PBE+D3(BJ) run on CdI₂, 2D slab finished: a = 4.241 Å, mean distance to the closest neighbouring atom = 3.002 Å, thickness t measured between outermost atomic centres = 3.475 Å
DFT (PBEsol) run on Cr [Im3̄m, no. 229] finished: a = 2.812 Å, mass per unit volume = 7.765 g/cm^3, mean distance to the closest neighbouring atom = 2.435 Å, average distance d_avg from Cr to the 8 nearest atoms = 2.435 Å [experiment: a = 2.884 Å (α cI2), density 7.2 g/cm³ (bcc)]
PBE+D3(BJ) run on NbS₂, 2D slab, 2L, θ = 180°, S-over-hollow registry finished: a = 3.303 Å, mean distance to the closest neighbouring atom = 2.465 Å, thickness t measured between outermost atomic centres = 8.938 Å, center-to-center interlayer distance = 5.799 Å
rev-vdW-DF2 run on MoSe₂, 2D slab, bilayer, 180° twist, Se on top of Se finished: a = 3.299 Å, mean distance to the closest neighbouring atom = 2.538 Å, thickness t measured between outermost atomic centres = 10.47 Å, center-to-center interlayer distance = 7.113 Å